Crystal; Space group; Method; Result
Li₂ThI₆ (lithium thorium iodide); P3̄1c, #163; r²SCAN+rVV10; "mean Li Bader volume 4.2 Å3; mean Th Bader volume 22.7 Å3; mean I Bader volume 50.2 Å3"
Ca6HfS8; Fm-3m; r²SCAN; me* 0.66 m_e
intermetallic Sr₃Mg₄; I4/mmm, #139; r²SCAN; average volume per atom 35.2 Å^3/atom
C6H18MnN4Se3Sn; P-1; r²SCAN+rVV10; "selenium 4p occupation number per atom 4.7; band center ε_4p − E_VBM of occupied Se states -2.10 eV"
K₂Mg₂S₃ (potassium magnesium sulfide); C2/c, #15; r²SCAN+rVV10; "mean K Bader volume 21.5 Å3; mean Mg Bader volume 6.4 Å3; mean S Bader volume 40.3 Å3"
BaAg4Al9; I4/mcm; r²SCAN; "volume-normalised absorption cross-section of a small spherical particle in water over 400–700 nm 12 μm²/μm³; volume-normalised absorption cross-section of a small spherical particle in water over 700–1350 nm 3.0 μm²/μm³"
intermetallic Ba₂Au₃In₄Ga; P4̄m2, #115; r²SCAN; theoretical bandgap 0.00 eV
LaTiSe₃ (lanthanum titanium selenide); Pnma, #62; r²SCAN; "mean La Bader volume 21.3 Å3; mean Ti Bader volume 10.8 Å3; mean Se Bader volume 28.6 Å3"
Cs2TlVSe4; I-42m; HSE; theoretical bandgap 2.41 eV
intermetallic HfPd₁₂In₃; P4/mmm, #123; r²SCAN; theoretical band gap in the presence of spin-orbit coupling 0.00 eV
C₁₂H₈N₄S₄Zn; C2/c, #15; r²SCAN+rVV10; "shortest C–H distance 1.08 angstrom; shortest C–N distance 1.18 angstrom; minimum C–C interatomic distance 1.38 angstrom; shortest C–S distance 1.60 angstrom; shortest Zn–N distance 1.91 angstrom"
Na₂Ag₃Cl₈ (sodium silver chloride); C2/m, #12; r²SCAN+rVV10; "mean Na Bader volume 9.8 Å3; mean Ag Bader volume 16.9 Å3; mean Cl Bader volume 30.7 Å3"
intermetallic Y₄Ni₃Cu; Pmm2, #25; r²SCAN; density of states at the Fermi level 0.71 per eV per atom
C₈H₁₂CuN₆O₄; P1̄, #2; HSE; theoretical minimum direct energy gap 3.68 eV
AuTa2F12; P-1; r²SCAN+rVV10; "distance to the convex hull 19 meV/atom; cohesive energy 5.05 eV atom⁻¹; density ρ 6.14 g/cm3; E_form (SOC) -2.977 eV atom⁻¹"
intermetallic SrPt₃Ga₄; P4/mmm, #123; r²SCAN; density of states at the Fermi level 0.41 per eV per atom